Zn3Mn2O5 [Cmc21]
functional: DFT (r2SCAN)
bulk modulus B0: 137 GPa

tetragonal zinc fluoride (100) contacted by tetragonal dimolybdenum nitride (001)
functional: r2SCAN+rVV10 with HSE06 band edges
remark: this method failed a lab check: a barrier's change between two metals on one substrate
n-SBH: 0.876 eV
p-SBH: 5.28 eV

nickel (001)/niobium pentoxide (100) interface
functional: r2SCAN+rVV10
remark: this method failed a lab check: a work of adhesion's change between two substrates
work of interfacial separation per unit area: 1.47 J m⁻²
metal–substrate work of adhesion Wa (not exceeding 2σ_metal): 1.47 J m⁻²
contact angle: 120 deg

P3121 AlPO4(0001) on I-42d CuBS2(103)
functional: r2SCAN+rVV10
interface separation energy: 0.843 J m⁻²
shortest interatomic distance across the interface: 1.43 Å
interface dipole Δ: 1.87 eV